DFT results

With r²SCAN on HSE06 geometries, we obtain for Cl on O's site next to Mg on Ga's site in β-Ga2O3 (C2/m) (charge +1, spin 1/2, on the O site with 3 Ga at a mean 1.91 Å and the Ga site with 6 O at a mean 2.00 Å, about C1 symmetry, nucleus: Ga with 6 O at 1.93 to 2.09 Å, 2.09 Å from the atom with the most spin) a ⁶⁹Ga quadrupole coupling constant of 14.8 MHz and a spin density integrated over the atom's Voronoi cell of -0.007 electrons.